Calculated properties

We ran PBEsol on KSb2 (Fd-3m) (remark: doubtful) and found that its formation enthalpy is -0.25 eV atom⁻¹.
We ran SevenNet-l3i5 (machine-learned potential) on tetragonal AgBiO2 (P4mm, No. 99) and found that its formation enthalpy is -0.59 eV atom⁻¹.
When hexagonal ThPd2H2 (P6/mmm, No. 191) is calculated with SevenNet-0 (machine-learned potential) (remark: doubtful: it relaxed to a cell whose proportions differ from the given one's by over 8%), the formation enthalpy is -0.67 eV atom⁻¹.
When orthorhombic Cd3NSb (Pmmm, No. 47) is calculated with PET-OMAD-S (machine-learned potential), the formation enthalpy is 0.32 eV atom⁻¹.
When tetragonal In2GaAlP4 (P-4m2, No. 115) is calculated with PBEsol, the formation enthalpy is -0.33 eV atom⁻¹.
We ran r²SCAN on monoclinic YSc3Al2N6 (Cm, No. 8) (remark: doubtful: it includes the strain energy of another functional's geometry) and found that its formation enthalpy is -1.76 eV atom⁻¹.
We ran rev-vdW-DF2 on monoclinic Ge4SSe2Te (Pm, No. 6) and found that its formation enthalpy is -0.22 eV atom⁻¹.
We ran PBE on monoclinic Ga7P4Sb3 (Cm, No. 8) (Cm ordering, 48% unlike pairs) and found that its formation enthalpy is -0.26 eV atom⁻¹.
When scheelite-type HfSiO4 is calculated with PBE, the formation enthalpy is -3.11 eV atom⁻¹. As measured, HfSiO4 (hafnon (zircon structure), I41/amd) has a formation enthalpy of -2050.6 kJ/mol (298 K, drop solution calorimetry).
When tetragonal Ba2NbPbO6 (P4/mmm, No. 123) is calculated with LDA (remark: doubtful: it includes the strain energy of another functional's geometry), the formation enthalpy is -2.68 eV atom⁻¹.
When tetragonal IrAgCuAl9 (P4mm, No. 99) is calculated with PBEsol, the formation enthalpy is -0.15 eV atom⁻¹.
We ran rSCAN on monoclinic Al4HfGeSi2O14 (Cm, No. 8) (remark: doubtful: it includes the strain energy of another functional's geometry) and found that its formation enthalpy is -3.10 eV atom⁻¹.
We ran PBE on hexagonal Y2ScAlO6 (P-6m2, No. 187) and found that its formation enthalpy is -3.39 eV atom⁻¹.
When Ga2SbI (P-6m2) is calculated with rev-vdW-DF2, the formation enthalpy is -0.11 eV atom⁻¹.
We ran PBEsol on a freestanding sheet of In2SeS and found that its formation enthalpy is -0.49 eV atom⁻¹.
We ran PBEsol on monoclinic ScB3O6 (C2, No. 5) (remark: doubtful: it includes the strain energy of another functional's geometry) and found that its formation enthalpy is -2.74 eV atom⁻¹.
We ran PBE+D3(BJ) on tetragonal CaIn2Si2 (P4mm, No. 99) and found that its formation enthalpy is 0.11 eV atom⁻¹.
We ran PET-MAD-S 1.6 (machine-learned potential) on rhombohedral Sn5Ge2Si3 (R3m, No. 160) and found that its formation enthalpy is 0.12 eV atom⁻¹.
When CrNbS2O10 (P4) is calculated with LAK (remark: doubtful: it includes the strain energy of another functional's geometry), the formation enthalpy is -1.93 eV atom⁻¹.
We ran r²SCAN on rhombohedral Fe3PtNi3 (R3m, No. 160) (remark: doubtful: it includes the strain energy of another functional's geometry) and found that its formation enthalpy is -0.01 eV atom⁻¹.
When Nb4S3Se3Te2 (P3m1) is calculated with MACE-MPA-0 (machine-learned potential) (remark: doubtful: it includes the strain energy of another functional's geometry), the formation enthalpy is -0.77 eV atom⁻¹.
We ran PBEsol on orthorhombic HfTiC2 (Cmmm, No. 65) and found that its formation enthalpy is -0.07 eV atom⁻¹.
When alpha-Ta2C is calculated with MACE-MPA-0 (machine-learned potential), the formation enthalpy is -0.64 eV atom⁻¹. Measurements on Ta2C (P-3m1) find a formation enthalpy of -202.92 kJ/mol (298 K).
We ran LDA on SnCdO2 (P4mm) and found that its formation enthalpy is -1.06 eV atom⁻¹.